Task: estimate the DD-PBE0 result for one N atom replacing one O atom in a-InGaZnO4 at a reduced density of 5.53 g/cm³ (first shell of the O site before the defect is introduced: Ga at 1.87 Å, In at 2.11, 2.24 and 2.42 Å) (remark: a learned potential made the glass; not checked against measurements, and a related check on crystals missed; a single hole may be bound too weakly; one site in one model; includes a lasting rearrangement of the glass).
Answer: transition level ε(0/+1) measured down from the CBM 0.68 eV and transition level ε(0/+1) measured from the VBM 2.84 eV